First-principles data

an orthorhombic (Pca2_1) Hf$_{0.5}$Zr$_{0.5}$O$_{2}$(001) ferroelectric capacitor with Mo(110) electrodes at zero bias (8 cation planes thick, ordered alloy, bcc Mo strained to fit the film, abrupt single-domain model, polarization counted from cubic fluorite, with 1/2 O removed and 1/2 F added for each outermost cation at its top interface, polarized toward the top interface, planes counted from the interface that the polarization points away from) was studied in r2SCAN+rVV10 (remark: not checked against measurements), where its out-of-plane polar cation–anion displacement in cation layer 2 equals 0.28 Å, its out-of-plane polar cation–anion displacement in cation layer 3 equals 0.29 Å, its out-of-plane polar cation–anion displacement in cation layer 4 equals 0.29 Å, its out-of-plane polar cation–anion displacement in cation layer 5 equals 0.29 Å, its out-of-plane polar cation–anion displacement in cation layer 6 equals 0.30 Å and its out-of-plane polar cation–anion displacement in cation layer 7 equals 0.29 Å.